DFT results

Cr3CoAs4 (No. 10); r²SCAN; As 4p orbital occupancy per atom 3.7; occupied As 4p band center relative to the Fermi level -3.56 eV
Rh4Zn3Ga (No. 123); r²SCAN; Rh 4d orbital occupancy per atom 8.6; occupied Rh 4d band center relative to the Fermi level -2.12 eV; Zn 3d orbital occupancy per atom 10; occupied Zn 3d band center relative to the Fermi level -6.82 eV; Ga 4s orbital occupancy per atom 1.2; occupied Ga 4s band center relative to the Fermi level -7.20 eV
AgScTe2 (No. 160); r²SCAN+rVV10; Te 5p orbital occupancy per atom 4.7; VBM-referenced center of mass of the occupied Te 5p partial DOS -2.84 eV
Y2Zr3Sn4 (No. 14); r²SCAN; Y 4d orbital occupancy per atom 2.1; occupied Y 4d band center relative to the Fermi level -1.89 eV; Zr 4d orbital occupancy per atom 3.1; occupied Zr 4d band center relative to the Fermi level -1.60 eV; Sn 5s orbital occupancy per atom 1.3; occupied Sn 5s band center relative to the Fermi level -7.69 eV
Ti6Co2Zn (No. 71); r²SCAN; Ti 3d orbital occupancy per atom 2.9; occupied Ti 3d band center relative to the Fermi level -1.59 eV; Co 3d orbital occupancy per atom 7.9; occupied Co 3d band center relative to the Fermi level -2.31 eV; Zn 3d orbital occupancy per atom 9.9; occupied Zn 3d band center relative to the Fermi level -7.20 eV
MnNi6As (P4/mmm); r²SCAN; Mn 3d orbital occupancy per atom 5.7; occupied Mn 3d band center relative to the Fermi level -2.80 eV; Ni 3d orbital occupancy per atom 8.8; occupied Ni 3d band center relative to the Fermi level -2.26 eV; As 4s orbital occupancy per atom 1.7; occupied As 4s band center relative to the Fermi level -12.60 eV
CuTi4N3 (No. 194); r²SCAN; Cu 3d orbital occupancy per atom 9.7; occupied Cu 3d band center relative to the Fermi level -3.09 eV; Ti 3d orbital occupancy per atom 2.6; occupied Ti 3d band center relative to the Fermi level -3.20 eV; N 2p orbital occupancy per atom 4.2; occupied N 2p band center relative to the Fermi level -5.58 eV
Hf6RuSb2 (P-62m); r²SCAN; Hf 5d orbital occupancy per atom 3.1; occupied Hf 5d band center relative to the Fermi level -2.01 eV; Ru 4d orbital occupancy per atom 7.3; occupied Ru 4d band center relative to the Fermi level -2.73 eV; Sb 5s orbital occupancy per atom 1.4; occupied Sb 5s band center relative to the Fermi level -10.55 eV
Sm2Mn3Cu9P7 (No. 174); r²SCAN; P 3p orbital occupancy per atom 4.2; occupied P 3p band center relative to the Fermi level -4.67 eV
Bi2AsS (No. 166); r²SCAN+rVV10; Bi 6s orbital occupancy per atom 1.9; occupied Bi 6s band center relative to the Fermi level -11.23 eV; Bi 6p orbital occupancy per atom 2.5; As 4s orbital occupancy per atom 1.8; occupied As 4s band center relative to the Fermi level -11.07 eV; As 4p orbital occupancy per atom 3.7
LaCo6Si4 (No. 187); r²SCAN; Si 3p orbital occupancy per atom 2.9; occupied Si 3p band center relative to the Fermi level -4.15 eV
YRhPd2B (No. 123); r²SCAN; Y 4d orbital occupancy per atom 1.8; occupied Y 4d band center relative to the Fermi level -3.68 eV; Rh 4d orbital occupancy per atom 8.3; occupied Rh 4d band center relative to the Fermi level -3.17 eV; Pd 4d orbital occupancy per atom 9.2; occupied Pd 4d band center relative to the Fermi level -4.11 eV